Simulation summary

Al2 O5 S3 W2 (P1, No. 1) by DFT-LDA (remark: doubtful: it includes the strain energy of another functional's geometry) => ΔH_mix relative to WAlO4 (P21/c) and WAlS4 (P21/c) 179.0 meV/atom